With DFT-r2SCAN, we obtain for interstitial O near the interface of SiO2 on the polar faces of Al0.25Ga0.75N (0.5 Å into the amorphous SiO2 from interface 2, the N face, (000-1), of Al0.25Ga0.75N against SiO2, bonded to 2 Si at charge 0, bonded to 1 Ga + 1 Si at charge -2) (remark: one site in one model; shallow levels aren't counted; the defect moves or rebonds away from this site; its depth differs with its charge) an equilibrium trap charge state with the Fermi level at E_v of Al0.25Ga0.75N of 0.00 e and a thermodynamically stable charge state at E_F = E_CBM in Al0.25Ga0.75N of -2 e.